Computed values

Y2Sc6N (Fm-3m) / PBEsol / theoretical density 3.754 g/cm³ / average nearest-neighbor distance ⟨dNN⟩ 2.454 angstrom / lattice parameter along the a axis 9.347 angstrom / mean distance between the nitrogen site and the 6 closest atoms 2.210 angstrom
ZnGa2SeSTe2 (P1) / r²SCAN / theoretical density 5.082 g/cm³ / average nearest-neighbor distance ⟨dNN⟩ 2.427 angstrom / lattice parameter along the a axis 5.685 angstrom / lattice parameter b 5.796 angstrom / lattice parameter c 6.864 angstrom / mean bond length at the S site for 3-fold coordination 2.333 angstrom
Mg4SiGeO8 (I-4) / r²SCAN / theoretical density 3.313 g/cm³ / average nearest-neighbor distance ⟨dNN⟩ 1.772 angstrom / lattice parameter along the a axis 7.026 angstrom / lattice parameter c 6.618 angstrom / mean bond length at the Si site for 4-fold coordination 1.643 angstrom / mean bond length at the Ge site for 4-fold coordination 1.753 angstrom
NiAgSn (I4/mmm) / r²SCAN / theoretical density 9.039 g/cm³ / average nearest-neighbor distance ⟨dNN⟩ 2.670 angstrom / lattice parameter along the a axis 4.083 angstrom / lattice parameter c 12.58 angstrom / mean distance between the silver site and the 9 closest atoms 2.798 angstrom
fcc Cu, -1% uniaxial strain along [001] / r²SCAN / theoretical density 9.239 g/cm³ / average nearest-neighbor distance ⟨dNN⟩ 2.522 angstrom / shortest Cu nearest-neighbour distance 2.522 angstrom / longest Cu bond length in the first coordination shell 2.540 angstrom / average strain perpendicular to the loading direction 0.462 %; vs expt.: unstrained Cu (Fm-3m): density 8.93 g/cm³ (wire)
LaIr2Zn2B (P4/mmm) / r²SCAN / theoretical density 11.20 g/cm³ / average nearest-neighbor distance ⟨dNN⟩ 2.360 angstrom / lattice parameter along the a axis 4.146 angstrom / lattice parameter c 5.736 angstrom / mean distance between the iridium site and the 2 closest atoms 2.073 angstrom
PtTe2 (Fd-3m) / r²SCAN / theoretical density 8.430 g/cm³ / average nearest-neighbor distance ⟨dNN⟩ 2.692 angstrom / lattice parameter along the a axis 11.24 angstrom / mean distance between the tellurium site and the 3 closest atoms 2.692 angstrom; vs expt.: PtTe2 (moncheite, P-3m1): density 10.16 g/cm³
NaMgZnBO3Br2 (R3) / HSE06 / theoretical density 2.850 g/cm³ / average nearest-neighbor distance ⟨dNN⟩ 1.939 angstrom / lattice parameter along the a axis 4.922 angstrom / lattice parameter c 27.60 angstrom / mean distance between the sodium site and the 6 closest atoms 3.159 angstrom
HfZrNb2Ge2 (I4mm) / r²SCAN / theoretical density 9.028 g/cm³ / average nearest-neighbor distance ⟨dNN⟩ 2.766 angstrom / lattice parameter along the a axis 3.855 angstrom / lattice parameter c 14.87 angstrom / mean distance between the zirconium site and the 5 closest atoms 2.793 angstrom
CaYCuSi (F-43m) / r²SCAN / theoretical density 4.246 g/cm³ / average nearest-neighbor distance ⟨dNN⟩ 3.037 angstrom / lattice parameter along the a axis 7.014 angstrom / mean distance between the silicon site and the 8 closest atoms 3.037 angstrom
BaZnOTe (P63mc) / r²SCAN / theoretical density 5.548 g/cm³ / average nearest-neighbor distance ⟨dNN⟩ 2.273 angstrom / lattice parameter along the a axis 4.319 angstrom / lattice parameter c 12.83 angstrom / mean distance between the barium site and the 3 closest atoms 2.590 angstrom
Ti4IrZn (P4/mmm) / r²SCAN / theoretical density 7.915 g/cm³ / average nearest-neighbor distance ⟨dNN⟩ 2.714 angstrom / lattice parameter along the a axis 3.048 angstrom / lattice parameter c 10.14 angstrom / mean distance between the zinc site and the 12 closest atoms 2.846 angstrom